Simulation summary

Formula & Case & Functional & Average in-plane Young's modulus of the sheet [N/m] \\
\hline
GaAl5Se6 & two-dimensional crystal & PET-MAD-S 1.6 (machine-learned potential) & 75.17 \\